monoclinic GeHfO4 (P2_1/m), -1.5% uniaxial strain along [100]; DFT-PBEsol; strain energy 0.688 meV per atom; uniaxial tensile stress (negative in compression) -0.502 GPa
WC-type tantalum(III) nitride, +3% biaxial strain in the (0001) plane; SevenNet-0 (machine-learned potential); strain energy 33.52 meV per atom; mean in-plane stress (negative in compression) 15.91 GPa